DFT results

Crystal & Theory & V/N [Å³/atom] \\
\hline
MgZn2-type SmOs$_2$ & r²SCAN & 18 \\